DFT results

Within r2SCAN meta-GGA, CaPd4Zn2Al (R-3m) is found to have an ε″ (interband, 3 eV) of 6.6 and an ε″ (interband, 5 eV) of 5.3.
Within r2SCAN meta-GGA, Gd2Rh2Cd (Immm) is found to have an ε″ (interband, 0.5 eV) of 45, an ε″ (interband, 0.75 eV) of 42, an ε″ (interband, 1 eV) of 28, an ε″ (interband, 1.25 eV) of 21, an ε″ (interband, 1.5 eV) of 19 and an ε″ (interband, 2 eV) of 16.
TaVMn2 (Pmma) was studied in r2SCAN meta-GGA, where its ε″ (interband, 3 eV) equals 25 and its ε″ (interband, 5 eV) equals 14.
Within r2SCAN meta-GGA, Ca2MgPtAl3Ge2 (Amm2) is found to have an ε″ (interband, 3 eV) of 18 and an ε″ (interband, 5 eV) of 8.0.